Calculated properties

S3Se2TeZn6 (P31m) | hybrid DFT (HSE06) | theoretical minimum direct band gap 2.249 eV
ordered Mg0.25Zn0.75S0.5Se0.5 (R3m) | AM05 | theoretical minimum direct band gap 1.615 eV